{"compound": "trigonal GaGeH3CO3", "space_group": "P-31c, No. 163", "method": "r2SCAN+D4", "heat of formation [eV atom⁻¹]": -1.1}
{"compound": "cubic Ta2Sc6C7", "space_group": "P4332, No. 212", "system": "(100) slab", "method": "r²SCAN", "E_vac − E_F [eV]": 3.9}